First-principles data

Formula	Symmetry	Case	observed	Method	Remark	Result
InGa6P7	Imm2	V(Ga)^{0} center (site 3 of 3), supercell size: 28 atoms, reference: pure elements	-	BEEF-vdW	doubtful: it includes the strain energy of another functional's geometry	formation energy 4.09 eV
CaCu5-type YFe5	-	La(Y) center, 1 out of 6	-	r2SCAN	-	lattice constant a 5.159 Å; lattice constant c 3.934 Å; mean distance from the doped site to its 18 nearest neighbours 3.184 Å; change in volume per atom 1.104 %
Cs2GeBrCl4I	I4mm	-	-	PET-OMat-S (machine-learned potential)	-	elastic Debye temperature 110.1 K
Zn3S2Se	Pm	V(S)^{0} center (site 1 of 4), supercell size: 24 atoms, reference: pure elements	-	LDA	doubtful: it includes the strain energy of another functional's geometry	formation energy 4.30 eV
Ca2Y3S6	C2/m	Xe(i)^{0} center, supercell of 33 atoms	-	r2SCAN	-	density of states within about 0.4 eV of the Fermi level 0.228 states/eV per atom
CeH2P2O6	P-3m1	sheet, 3-layer slab	-	TM	-	electron affinity 5.25 eV
Li3Ba2TaN4	C2/c	(001) surface, 9.6 Å film	-	HSE06	-	surface energy 0.81 J/m2
LaIrRhSnP	P4/nmm	-	-	r2SCAN	-	density of states within about 0.2 eV of the Fermi level 0.359 states/eV per atom
CaPdF5	C2/c	O substituting for F (site 1 of 3), 10% O	-	AM05	-	net spin moment of the cell 1 μB; largest spin moment on one atom 0.614 μB
Zr3PdZn2	P4/mmm	neutral Pd vacancy, 24-atom cell	-	LDA	-	density of states within about 0.4 eV of the Fermi level 0.838 states/eV per atom
Ba4As2ClI	P2/m	S(Cl) center, 1 out of 4	-	r2SCAN+rVV10	-	substitution energy 1.39 eV
ordered chalcopyrite zinc tin diphosphide	-	B(Sn) center, 1 out of 10	-	HSE06	doubtful: it includes the strain energy of another functional's geometry	substitution energy 1.64 eV
TiMo2TaSi4	Pmm2	-	-	r2SCAN	-	density of states within about 0.4 eV of the Fermi level 0.443 states/eV per atom
Fe3Co2Pt4Ni	Pmm2	-	-	PBEsol	-	lattice constant a 2.650 Å; lattice constant b 3.659 Å; lattice constant c 13.17 Å; density 14.62 g/cm³; mean distance to the nearest neighbour 2.557 Å; shortest distance between two atoms 2.420 Å
TaWMo2(010)	Imm2	slab thickness = 4.5 Å	-	HSE06	-	calculated band gap 0.00 eV
ZrPdSn	P63/mmc	V(Pd)^{0} center, supercell of 36 atoms	-	HSE06	-	density of states within about 0.4 eV of the Fermi level 0.513 states/eV per atom
Ti2Pd2Au2InAl	P-4m2	-	-	rev-vdW-DF2	-	density of states within about 0.4 eV of the Fermi level 0.617 states/eV per atom
Ti4Co5Ag(110)	P4/mmm	slab thickness = 8.4 Å	-	PBEsol	-	work function 4.37 eV
ZrBrCl	P21/m	sheet, layer number N = 1	-	HSE06+D3	-	mean distance to the nearest neighbour 2.654 Å; height between the outermost atoms 3.781 Å; lattice constant a 3.381 Å; lattice constant b 6.347 Å
Pd2NiSn4	R-3m	-	-	TM	-	calculated band gap 0.00 eV
Sb6S4Se2Te3	-	Sb(S)^{0} center (site 3 of 4) in a sheet, supercell size: 30 atoms, reference: pure elements	-	GAM	doubtful: it includes the strain energy of another functional's geometry	formation energy 0.99 eV
rocksalt tantalum monocarbide(001)	-	slab thickness = 6.7 Å	TaC (phase not stated): mean surface energy 1.29 J/m² (1373 K)	r2SCAN	-	surface energy 1.65 J/m2
Ag2HgSe2	P-1	Zn(Ag) center, 1 out of 14	-	PET-OMAD-S (machine-learned potential)	-	substitution energy -0.19 eV
CuAl2-type CuIn2	I4/mcm	-	-	GAM	-	density of states within about 0.4 eV of the Fermi level 0.362 states/eV per atom